{"formula": "rhombohedral BaTiO3", "case": "interstitial Mo", "xc": "r²SCAN", "remark": "the guest may have taken a host atom's site", "Bader charge of the Mo atom (defect charge +6) [e]": 2.85, "Bader charge of the Mo atom (defect charge +5) [e]": 2.83, "Bader charge of the Mo atom (defect charge +4) [e]": 2.59, "Bader charge of the Mo atom (defect charge +3) [e]": 2.36}